1. MnGe2F6 (P21/c), (10-1) surface, ending in F over F and F, from the bulk band edges: r²SCAN+U conduction band minimum below the vacuum level 2.15 eV
2. ScGa7N8 (Cm), (021) surface, ending in Ga4N4 over ScGa3N4, from the bulk band edges: DFT-HSE06 conduction band minimum below the vacuum level 3.28 eV
3. β-BiNbO₄(011) surface, top layer O, then O, O and Nb, from the bulk band edges: DFT-HSE06 conduction band minimum below the vacuum level 4.58 eV
4. Sr₂BiV₃O₁₁(100) surface (#2), top layer O, then O, from the bulk band edges: DFT-HSE06 conduction band minimum below the vacuum level 3.40 eV
5. GaAsO₄(011) surface (#20), top layer half a layer of O, then O, from the bulk band edges: DFT-r2SCAN conduction band minimum below the vacuum level 5.36 eV
6. Ir3Si7 (Im-3m), (211) surface, ending in 2 Si over Ir3Si3, from the bulk band edges: DFT-r2SCAN conduction band minimum below the vacuum level 4.11 eV
7. YVO4 (Cmcm), (010) surface, ending in half a plane of Y over 2 O, from the bulk band edges: DFT-r2SCAN conduction band minimum below the vacuum level 3.47 eV
8. BiNiTeO₆(0001) surface (#163), top layer half a layer of Bi, then 3 O, from the bulk band edges: DFT-HSE06 conduction band minimum below the vacuum level 3.87 eV
9. sulvanite Cu₃VS₄(100) surface (#215), top layer half a layer of Cu, then 2 S, from the bulk band edges: DFT-HSE06 conduction band minimum below the vacuum level 2.95 eV
10. CaC₂(001) surface (#139), top layer C, then Ca, from the bulk band edges: DFT-HSE06 conduction band minimum below the vacuum level 4.23 eV
11. C₈H₆Br₂CdN₄(110) surface (#63), top layer H, then CN (out of CNBr₂) and 2 N, from the bulk band edges: r²SCAN+rVV10 conduction band minimum below the vacuum level 4.60 eV
12. ordered MgTe₀.₇₅Se₀.₂₅(100) surface (#115), top layer Mg₂Te₂, then Mg₂TeSe, from the bulk band edges: r²SCAN+rVV10 conduction band minimum below the vacuum level 3.52 eV
13. Ba₂LaInSe₄(001) surface (#10), top layer half a layer of BaIn, then 2 Se, from the bulk band edges: r²SCAN+rVV10 conduction band minimum below the vacuum level 2.37 eV
14. Cs₃AlTe₃(100) surface (#14), top layer Cs, then CsTe, from the bulk band edges: r²SCAN+rVV10 conduction band minimum below the vacuum level 1.13 eV
15. Ba4Zr3TiO12 (P4/mmm), (101) surface, ending in half a plane of BaO over ZrO2 and BaO, from the bulk band edges: DFT-r2SCAN conduction band minimum below the vacuum level 2.31 eV
16. Na₂Cu₂ZrS₄(010) surface (#12), top layer Na₂Cu₂ZrS₄, then Na₂Cu₂ZrS₄, from the bulk band edges: DFT-r2SCAN conduction band minimum below the vacuum level 3.57 eV
17. B1 GaN(100) surface, top layer GaN, then GaN, from the bulk band edges: DFT-HSE06 conduction band minimum below the vacuum level 3.26 eV; vs experiment: GaN (P63mc): electron affinity 4.1 eV
18. KEuPdO₃(001) surface (#12), top layer K, then O, from the bulk band edges: DFT-r2SCAN conduction band minimum below the vacuum level 2.25 eV
19. Gd₂NCl₃(110) surface (#60), top layer half a layer of Cl, then Cl, pattern: 2 of 2 that end so, from the bulk band edges: DFT-HSE06 conduction band minimum below the vacuum level 2.33 eV
20. Mg₂AsN₃(100) surface (#36), top layer Mg, then N, from the bulk band edges: DFT-HSE06 conduction band minimum below the vacuum level 1.02 eV
21. MgZn₂O₃(010) surface (#44), top layer ZnO, then MgO, from the bulk band edges: DFT-HSE06 conduction band minimum below the vacuum level 3.97 eV
22. Sb₆O₇(SO₄)₂(110) surface (#37), top layer half a layer of O, then S (out of OS), O, O (out of OS), O, Sb, half a layer of O and Sb, from the bulk band edges: DFT-r2SCAN conduction band minimum below the vacuum level 4.56 eV
23. Ag2HfTe3 (C2/m), (100) surface, ending in Ag over Te, from the bulk band edges: DFT-HSE06 conduction band minimum below the vacuum level 3.81 eV
24. SrAg2NiF6 (P21/c), (010) surface, ending in F over F and AgF, from the bulk band edges: DFT-HSE06 conduction band minimum below the vacuum level 3.33 eV